Computed values

[HSE06 ΔSCF on r2SCAN geometries] alpha-Al2O3 in R-3c, No. 167, nitrogen-vacancy pair (N_O–V_O), charge +1, atom: N with 4 Al at 1.84 to 1.93 Å, part of the defect (remark: such values missed their lab check): N 1s XPS chemical shift vs. N on the O site (q = -1) = 1.54 eV
[r2SCAN+rVV10] Mg-doped antipolar orthorhombic Pbca HfO2 with 3.12% Mg on the cation sites and 1.56% charge-compensating O vacancies on the O sites, film constrained in plane to the (001) net of the polar phase, biaxially strained by +3%, own lowest-energy orientation, alloy modeled by one Hf31MgO63 SQS (remark: not checked against measurements): relative energy (polar Pca2_1 film = 0) = -32.3 meV per formula unit